formula; symmetry; system; method; remark; result
AlCu2Ca; P63/mmc; -; DFT-LDA; doubtful: it includes the strain energy of another functional's geometry; energy of formation -0.22 eV/atom
Nb3SBr7; P3m1; 2D sheet, 1-layer-thick film; DFT-LDA; doubtful; ionization energy 6.12 eV
Al5Ni2Ti; I4/mmm; neutral Al vacancy defect (VAl) (13-fold site), 32-atom host supercell, chemical potentials taken from the elemental phases; r2SCAN meta-GGA; -; defect formation energy 2.66 eV
Hf2La2O5Se2; I4/mmm; -; HSE06 hybrid DFT; -; calculated band gap 2.76 eV
Cu2Ag7; C2/m; -; r2SCAN meta-GGA; -; volume 16.0 Å³/atom
ZnPd6Zr; P4/mmm; -; r2SCAN+D3(BJ); -; density of states within about 0.4 eV of the Fermi level 0.570 states/eV per atom
PbTa2K3O9; P-3m1; Y atom occupying a K lattice site (YK) (site 1 of 2), 1 out of 6; r2SCAN+SOC; -; substitution energy -7.64 eV
Ga3Ti7Hf3Sb3; P-62m; neutral native Sb interstitial (Sb(i)), 32-atom supercell; r2SCAN+SOC; -; density of states within about 0.4 eV of the Fermi level 0.629 states/eV per atom